TiN(001)/corundum-type Al2O3(0001) by r2SCAN+rVV10 -> spacing 2.18 Å
cubic La2Hf2O7(110)/face-centered cubic Pt(110) junction by r2SCAN+rVV10 (remark: an idealized interface; this method failed its lab check) -> inverse interface capacitance with frozen ions 3.5 m²/F, added equivalent oxide thickness with frozen ions 1.2 Å
R3m GeTe(11-20) on P41212 SiO2(100) by r2SCAN+rVV10 -> shortest distance across 1.81 Å
Sn substituting for Si at the TiSi(001)/Si(111) interface, sheet concentration of 1.95×10¹⁴ atoms/cm² by HSE06 hybrid DFT (remark: an idealized interface; the same calculation in r2SCAN failed its lab check) -> electron barrier 0.30 eV, hole barrier 0.85 eV
GaSe(0001) (P6_3/mmc)/rhombohedral MoS2(0001) interface by r2SCAN+rVV10 with HSE06 band edges -> valence offset (film less substrate) 0.27 eV, conduction offset (film less substrate) 0.66 eV
ZrSi on top of Si(111), with Ge segregated at the interface by r2SCAN with HSE06 band edges (remark: this method failed its lab check) -> electron barrier 0.25 eV, hole barrier 0.87 eV
tetragonal CuBSe2(101)/tetragonal Sr2TiO4(001) interface by r2SCAN+rVV10 with HSE06 band edges -> valence offset (film less substrate) 1.76 eV, conduction offset (film less substrate) 0.57 eV
tetragonal CuInS2(110)/B3 BeTe(110) interface by r2SCAN+rVV10 (remark: this method missed its lab check) -> conduction offset (film less substrate) -1.78 eV